Simulation summary

Formula  Space group  Method  Remark  Result
GaSr₂Ba  No. 139  r²SCAN  -  K0 17 GPa
Np₃DyCs₂O₁₂  No. 166  r²SCAN  -  minimum Np–O interatomic distance 1.92 Å; minimum Dy–O interatomic distance 2.25 Å; minimum Cs–O interatomic distance 3.41 Å
AlGaMnSe₄  No. 82  r2SCAN+rVV10  -  electron occupation of the 3d subshell per manganese atom 5.3; occupied Mn 3d band center relative to the valence band maximum -2.56 eV; electron occupation of the 4s subshell per gallium atom 1.0; occupied Ga 4s band center relative to the valence band maximum -7.16 eV; electron occupation of the 4p subshell per gallium atom 1.7; electron occupation of the 3p subshell per aluminum atom 1.7
HfBaSe₂S  No. 123  r2SCAN+rVV10  -  absolute value of the nuclear quadrupole coupling constant of hafnium 1176 MHz; highest nuclear quadrupole resonance frequency of hafnium 252 MHz; main component Vzz of the EFG tensor at Se 4.24 ×10²¹ V/m²; Se-site field-gradient asymmetry parameter 0.88; main component Vzz of the EFG tensor at S 0.47 ×10²¹ V/m²; S-site field-gradient asymmetry parameter 0.00
MnY₂BaS₅  No. 140  HSE  -  calculated Eg 2.09 eV
Sc₇AsS₅  No. 63  r²SCAN  -  electron occupation of the 3p subshell per sulfur atom 4.7; occupied S 3p band centre relative to EF -5.54 eV
ordered Cs₁.₅Rb₀.₅MoO₄  No. 164  r²SCAN  -  electron occupation of the 2p subshell per oxygen atom 4.9; occupied O 2p band center relative to the valence band maximum -1.16 eV
Sr2PdO3  Immm  r²SCAN  -  me* (DOS) 2.1 m_e; NC (300 K) 7.4e+19 cm⁻³; energy of the next conduction band above the lowest one 2.88 eV; mh* 1.8 m_e; mdh* 6.4 m_e; NV (300 K) 4.1e+20 cm⁻³
Ho₂SiO₄Se  No. 57  r²SCAN  -  bulk/shear modulus ratio 1.76; speed of sound (longitudinal) 5.37 km s⁻¹; transverse sound velocity 3.05 km s⁻¹; vm 3.39 km s⁻¹; Debye temperature 421 K; minimum lattice contribution to the thermal conductivity 1.1 W/(m·K)
Pt₁₅Fe₄Mn  No. 123  r²SCAN  -  formation enthalpy -0.34 eV per atom
ErCsS₂  No. 166  r2SCAN+rVV10  -  conduction-band effective mass 0.46 m_e
ZnIrLa₂C  No. 123  r²SCAN  -  calculated band gap including spin-orbit coupling 0.00 eV
Au₂Pd₈Mn  No. 12  r²SCAN  -  main component Vzz of the EFG tensor at Mn -0.24 ×10²¹ V/m²; Mn-site field-gradient asymmetry parameter 0.94; absolute value of the nuclear quadrupole coupling constant of manganese 1.88 MHz; highest nuclear quadrupole resonance frequency of manganese 0.501 MHz
γ′-Ni₄N  -  r²SCAN  -  minimum Ni–N interatomic distance 1.85 Å; shortest Ni–Ni bond length 2.62 Å
Pb₂TlBrCl₄  No. 12  r2SCAN+rVV10  -  electron occupation of the 6s subshell per thallium atom 1.9; occupied Tl 6s band center relative to the valence band maximum -3.09 eV; electron occupation of the 6p subshell per thallium atom 0.8; electron occupation of the 6s subshell per lead atom 2.0; occupied Pb 6s band center relative to the valence band maximum -6.35 eV; electron occupation of the 6p subshell per lead atom 1.3
ThCeSr₂As₄  No. 10  r2SCAN+rVV10 shifted to the HSE06 gap  -  n∞ 3.58; clamped-ion dielectric permittivity ε(∞) 12.8; refractive index n (λ = 589 nm) 3.20; Δn (long-wavelength limit) 0.407; birefringence Δn at 589 nm 0.083; energy at which direct absorption first reaches 1 per micrometre 1.07 eV
Au₂SbS₂  No. 12  r2SCAN+rVV10  -  K0 33 GPa
In₄IrNiBa₂  No. 38  r²SCAN  metallic, and in good metals electrons carry most of the heat  bulk/shear modulus ratio 1.86; speed of sound (longitudinal) 3.27 km s⁻¹; transverse sound velocity 1.83 km s⁻¹; vm 2.03 km s⁻¹; Debye temperature 204 K; minimum lattice contribution to the thermal conductivity 0.44 W/(m·K)
TiRh5Si  P4/mmm  r²SCAN  -  absorption cross section per unit volume of a small sphere in water from 400 to 700 nm 7.9 μm²/μm³; absorption cross section per unit volume of a small sphere in water from 700 to 1350 nm 4.4 μm²/μm³
C₇H₁₄N₄O₃  No. 2  r2SCAN+rVV10  -  energy above the hull (EAH) 80 meV atom⁻¹; cohesive energy (E_coh) 4.51 eV per atom; volumetric mass density 1.49 g/cc
ThCrBaN₄  No. 11  r²SCAN  -  elastic stiffness C44 22.9 GPa; elastic stiffness C55 30.9 GPa; elastic stiffness C66 8.5 GPa; elastic stiffness C15 -14.0 GPa; elastic stiffness C25 0.6 GPa; elastic stiffness C35 -11.8 GPa
Ta2NbRh  Fm-3m  r²SCAN  -  density of states at the Fermi energy 0.49 per eV per atom
Pt₉CrTa₂  No. 123  r²SCAN  -  DOS at the Fermi level (SOC included) 0.27 per eV per atom; cohesive energy including spin-orbit coupling 6.00 eV per atom
Ir₃Ti₂Zr  No. 123  r²SCAN  -  worst-axis resistivity scaling figure of merit ρ0 × λ 39.8 ×10⁻¹⁶ Ω m²